DFT results

compound & symmetry & case & functional & remark & result \\
\hline
the transition state of the gas-phase oxygen transfer MoO2I2 + CO → MoOI2 + CO2 & - & singlet path & ωB97X-D3(BJ) & - & length of the breaking Mo–O bond 1.80 Å; bond order (Mayer) of the Mo–O bond undergoing cleavage 1.28; length of the forming C–O bond 1.68 Å; MBO(C···O) for the bond being formed 0.44 \\
reaction Al(CH3CH(CH2)CH3)3* → Al(CH3CH(CH2)CH3)2* + CH3CH(CH2)CH3* on Al-terminated γ-TiAl(110) & - & - & harmonic transition-state theory on optB88-vdW//rev-vdW-DF2 & the same calculation in rev-vdW-DF2 missed its lab check on barriers & log10 k$_{fwd}$ (s⁻¹) at 200 °C 13.0; log10 k$_{fwd}$ (s⁻¹) at 300 °C 13.0; log10 k$_{fwd}$ (s⁻¹) at 400 °C 13.0; log10 of the backward rate constant in site⁻¹ s⁻¹ at 300 °C and unit coverages 8.2; log10 of the reactive sticking coefficient at 300 °C 0.0 \\
GeO2 on Ge(001) (model 2) & - & Ge atom (bonded to 1 H at 1.52 Å and 3 Ge at 2.46 to 2.52 Å; 0.2 Å into the Ge from the interface) in a stack & r²SCAN ΔSCF on HSE06 geometries & atoms' shifts narrowly missed their lab check; one small model of the interface & E$_B$ − ⟨E$_B$⟩ for Ge 2p (average taken inside the Ge layer) 0.23 eV \\
Ni$_4$HfAs$_2$ & P4$_2$/mnm & cell and coordinates from the r²SCAN meta-GGA & PBEsol + Boltzmann transport with a constant mean free path & the same calculation in r2SCAN missed its lab check & 295 K Hall concentration (unsigned, from the mean Hall coefficient) 17.6 ×10²² cm⁻³; μ$_H$/λ at 295 K (mean free path λ in nm) 0.293 cm2/V·s \\
amorphous Al2O3 with 7.2 OH per nm² & - & Mo(CO)6 adsorbed on a full inhibitor layer of benzotriazole (bound by benzotriazole + OH* → C6H4N3* + H2O; 3.6 per nm²), 1.11 nm² cell, gas at 10 Pa & transition-state theory on HSE06-D3(BJ)//r²SCAN+rVV10 & not checked against measurements; one patch of a glass that a learned potential made; the slab has a lower form; with estimated vibrations & common logarithm of the fraction of sites occupied by the intact molecule at equilibrium at 250 °C, disregarding reactions -7.2 \\
the gas-phase dissociative ionization e⁻ + BCl(PH3) → BCl⁺ + PH3 + 2 e⁻ & - & - & r²SCAN-D4//ωB97X-D3(BJ) & not checked against measurements; a ground state's spin is unsure; the neutral has a lower form & thermochemical threshold E$_{th}$(0 K) 9.64 eV \\
LiRuIn2 & Fm-3m & - & PBEsol + Boltzmann transport with electron-phonon scattering & the same calculation in r2SCAN missed its lab check & intrinsic (phonon-limited) resistivity ρ at 295 K 10.2 μΩ·cm; phonon-limited electron mean free path at 295 K, calculated as ρλ divided by the phonon-limited resistivity 9.65 nm \\
amorphous indium zinc oxide with an atomic In:Zn ratio of 1:3 & - & Zn atom (bonded to 4 O; to 3 O without the defect; 2.80 Å from the defect) at an O vacancy (charge +2; the missing O was bonded to 2 In and 2 Zn; nearest metals In at 1.6 Å, Zn at 2.8 Å, In at 2.8 Å, Zn at 3.2 Å and Zn at 3.2 Å) & DFT (r2SCAN) & such values missed their lab check; a learned potential made the glass; includes a lasting rearrangement of the glass & ⁶⁷Zn NMR quadrupolar coupling parameter C_Q 24.5 MHz; EFG asymmetry parameter η 0.39 \\
gaseous ReO3(NH2) & - & name: amidotrioxorhenium & ωB97M-V//ωB97X-D3(BJ) & - & contribution of rhenium 5d atomic orbitals to the molecular orbital holding the excess electron in the relaxed anion 49 %; contribution of oxygen 2p atomic orbitals to the molecular orbital holding the excess electron in the relaxed anion 38 %; contribution of rhenium 6s atomic orbitals to the molecular orbital holding the excess electron in the relaxed anion 4 %; excess-electron MO fraction outside the free atoms' occupied AO shells (optimized anion) 5 %; rms radius of the added electron's orbital at the anion equilibrium geometry 1.6 Å \\
gas-phase ligand exchange RhCp(CO)2 + Al(CH3)3 → Rh(CH3)(CO)2 + Al(CH3)2Cp & - & - & transition-state theory with Eckart tunneling on ωB97M-V//ωB97X-D3(BJ) & not checked against measurements; in ωB97M-V at 300 °C it's limited by the products' separation, so only an upper bound; part of the path wasn't followed, so the barrier may be higher & log10(k$_∞$/cm³ molecule⁻¹ s⁻¹) at 100 °C -29.4; log10(k$_∞$/cm³ molecule⁻¹ s⁻¹) at 200 °C -24.9; log10(k$_∞$/cm³ molecule⁻¹ s⁻¹) at 300 °C -22.1; log10(k$_∞$/cm³ molecule⁻¹ s⁻¹) at 400 °C -20.6 \\
Sc(N(CH3)2)2 adsorbed on Al/Sc-terminated Al3Sc(111) & - & - & optB88-vdW//rev-vdW-DF2 & the same calculation in rev-vdW-DF2 missed its lab check & formation energy relative to Sc(s), CH$_4$(g), NH$_3$(g) and H$_2$(g) 0.88 eV \\
SiC & P63mc & B on C's site at the C core of the basal 90° Shockley partial, 4H polytype, Burgers vector 1/3⟨1-100⟩, line along ⟨11-20⟩, glide plane (0001), core structure: glide set, with the single-period reconstruction, one defect per 12.3 Å of line & HSE06 on r²SCAN geometries & the same calculation in r2SCAN missed its lab check in Si & segregation energy to the dislocation with E$_F$ at VBM + 0.51 eV, sign chosen so that positive means attraction 2.16 eV; segregation energy to the dislocation with E$_F$ at VBM + 2.61 eV, sign chosen so that positive means attraction 1.09 eV \\
thermal atomic layer deposition of CoSi on Co/Si-terminated CoSi(100) using Co(Me-amd)2 followed by Si$_3$H$_8$ & - & doses: 10 Pa for 2 s then 100 Pa for 10 s, with 5 s purges, Me-amd: N,N'-dimethylacetamidinate & a mean-field microkinetic model on optB88-vdW//rev-vdW-DF2 (worse than guessing on published processes) & this model missed its lab check; growth from the precursor alone may be false; the precursor already loosens a ligand as it lands; the model has no sink for the precursor's carbon, so any that stays limits growth; unlimited, CVD-like growth from an endless supply of gas, off the film's composition, with solid C favoured; the amount may depend on the film's assumed reach & net Co atom uptake per ALD cycle at 200 °C 4200 atoms/nm²; net Si atom uptake per ALD cycle at 200 °C 8400 atoms/nm² \\
CH$_3$C(CH$_2$)CH$_2$(a) → CH$_3$C(CH)CH$_2$(a) + H(a) on the Al-terminated (110) face of Al$_3$Ta & - & - & r²SCAN+rVV10//rev-vdW-DF2 & not checked against measurements & reaction energy with each species adsorbed separately 1.32 eV \\
single gas-phase pair of neutral Ta and Tl atoms & - & lowest of the calculated electronic states & scalar-relativistic r²SCAN & - & E$_{HOMO}$ at R = 1 Å -4.42 eV; E$_{HOMO}$ at R = 1.1 Å -4.76 eV; E$_{HOMO}$ at R = 1.2 Å -4.45 eV; E$_{HOMO}$ at R = 1.3 Å -4.17 eV; E$_{HOMO}$ at R = 1.4 Å -3.97 eV; E$_{HOMO}$ at R = 1.5 Å -3.86 eV \\
zincblende BP & - & Be replacing B (Be$_{\mathrm{B}}$), [defect] = 1×10²⁰ cm⁻³, q = -1, ignoring scattering from mobile carriers & r²SCAN + T-matrix and Boltzmann transport & this method missed its lab check on dopants that give free carriers & average phonon-defect scattering rate at 1.5 THz due to force-constant changes only 0.014 ns⁻¹; average phonon-defect scattering rate at 2 THz due to force-constant changes only 0.044 ns⁻¹; average phonon-defect scattering rate at 3 THz due to force-constant changes only 0.23 ns⁻¹; average phonon-defect scattering rate at 4 THz due to force-constant changes only 0.83 ns⁻¹; average phonon-defect scattering rate at 6 THz due to force-constant changes only 7.8 ns⁻¹; average phonon-defect scattering rate at 8 THz due to force-constant changes only 48 ns⁻¹ \\
diamond (111) slab with every top-layer C capped by a single H & - & band of the rock of CH3 bonded to Si (the lower in wavenumber of 2 such; 2 modes per cell) at the reacting site after the step C-H* + SiMe3(NMe2) → C-SiMe3* + HNMe2, in-plane cell area of 0.9 nm² & DFT-PBEsol & the product may have lower forms & ω$_{harm}$ (intensity-weighted mean) 743 1/cm \\
borophosphosilicate glass (Si$_{28}$B$_6$P$_4$O$_{75}$, B:P:Si = 3:2:14) & - & reaction Si-O + NH3 → Si-NH2 + H-O of one molecule with one Si-O bond, single site chosen for a low-energy product: bond length 1.65 Å, Si under attack bound to 4 O, departing O bound to 1 P and 1 Si with a bond angle of 137° & transition-state theory on r²SCAN+rVV10 & not checked against measurements; the glass is a bond-switching model; may be several orders of magnitude too high; rough, as the saddle's unstable mode wasn't resolved; no tunnelling or back reaction & common logarithm of the rate constant in s⁻¹ at T = 25 °C, given a molecule neighboring the bond -2.3; log10 per-bond rate (s⁻¹, equilibrated with 1 bar of gas, 25 °C) -7.6 \\
clean Ge(001)-2×1 & - & reaction Si2H6(g) → Si2H5* + H* (dissociative adsorption; Si2H5 goes to the Sn atom and H to the Ge atom) at neighbouring atoms of two dimers in one row (bare Ge and bare Sn), 2.56 nm² cell & transition-state theory on HSE06-D3(BJ)//r²SCAN+rVV10 & r2SCAN+rVV10 missed its lab check on barriers & log10 of the number of barrier crossings per second per free site from the gas at 1 Torr, 300 °C 0.3; log10 of the number of barrier crossings per second per free site from the gas at 1 Torr, 400 °C 0.5; log10 of the number of barrier crossings per second per free site from the gas at 1 Torr, 500 °C 0.6; log10[k(300 °C)/s⁻¹], starting from the adsorbed state 5.0; log10[k(400 °C)/s⁻¹], starting from the adsorbed state 6.1; log10[k(500 °C)/s⁻¹], starting from the adsorbed state 6.8 \\
clean β-Si$_3$N$_4$(0001) surface & - & C atom (in C4H11NSi; bonded to 3 H and Si) of reacted SiMe3(NMe2) (split into C4H11NSi (on N and Si), H (on N) and CH3 (on Si)), adsorbed at a surface density of 0.67 × 10¹⁴ per cm² & r²SCAN ΔSCF on r²SCAN+rVV10 geometries & its lab check passed, but had no case like this; the surface is metastable, as it has a lower form; other products may be lower & binding energy E$_b$ of the carbon 1s level with respect to the vacuum level of the surface without adsorbates (calibrated to one measured line) 290.33 eV \\
amorphous In-Zn oxide (In:Zn = 2:1) & - & Zn atom (bonded to 5 O at 1.96 to 2.35 Å), defect-free, quenched sample 2 & DFT (r2SCAN) & such values missed their lab check; a learned potential made the glass & ⁶⁷Zn NMR quadrupolar coupling parameter C_Q 11.9 MHz; EFG asymmetry parameter η 0.83 \\
InN & - & Zn replacing In (Zn$_{\mathrm{In}}$), -1 charge state, 1 × 10²⁰ defects per cm³, excluding scattering by free carriers, isotropic average & r²SCAN + T-matrix and Boltzmann transport & this method missed its lab check on dopants that give free carriers; the defect's scattering is probably a little low & κ$_L$ (300 K, boundary MFP 20 nm) 11.3 W m⁻¹ K⁻¹; κ$_L$ (300 K, boundary MFP 100 nm) 28.3 W m⁻¹ K⁻¹; κ$_L$ (300 K, boundary MFP 1000 nm) 58.3 W m⁻¹ K⁻¹ \\
bare C54-TiSi2(001) & - & reaction SiMe3(NMe2) → SiMe3* + NMe2* (with further changes of bonds; SiMe3(NMe2) = (dimethylamino)trimethylsilane), 1.57 nm² cell & RPBE//r²SCAN+rVV10 & r2SCAN+rVV10 missed its lab check on barriers; includes a rearrangement of the surface; the slab has a lower form & E$_{TS}$ − E$_{IS}$, with the adsorbed state as initial state (IS) 1.02 eV \\
initially bare wurtzite ZnO(10-10), after adsorbing 1.5 HF per nm² & - & reaction HF(g) → HF(surface, split or whole), 1.34 nm² cell & RPBE//r²SCAN+rVV10 & not checked against measurements & mean energy change of the reaction on going from zero to this coverage -1.30 eV; avg. reaction energy, initial coverage 0.7 nm⁻², final coverage as stated -1.52 eV \\